Computed values

With DFT-PBE, we obtain for a two-dimensional structure of chromic iodide an average distance from each atom to its closest neighbor of 2.737 angstrom, a distance between the outermost atomic planes of 3.126 angstrom, a lattice parameter along the a axis of 7.000 angstrom and a mean distance d_avg of the 2 nearest atoms from the I site of 2.737 angstrom.

With DFT-PBE, we obtain for the thallium lanthanum lutetium sulfide Tl2LaLuS4 (C2/m) (on the lattice of Cs2LaLuS4) an average distance from each atom to its closest neighbor of 2.824 angstrom and a mean distance d_avg of the 6 nearest atoms from the Tl site of 3.538 angstrom.